compound; system; functional; remark; quadrupole coupling C_Q of ⁷¹Ga [MHz]
low-density a-InGaZnO4 model with ρ = 4.75 g·cm⁻³; Ga atom (bonded to 4 O at 1.81 to 1.99 Å), pristine structure from quench run 2; HSE06 on r2SCAN geometries; "such values missed their lab check; a learned potential made the glass"; 27.9